## wurtzite zinc oxide (No. 186), vacancy–vacancy defect pair (V(O)–V(Zn)), charge +1, spin 1/2, about C1 symmetry, nucleus: Zn with 4 O at 1.93 to 2.00 Å, 2.0 Å from the atom with the most spin, the higher in isotropic coupling's size of 2 such
PBEsol on HSE06 geometries results
quadrupole coupling eQVzz/h of ⁶⁷Zn: 7.08 MHz
net spin on the atom (in its Voronoi cell): 0.017 electrons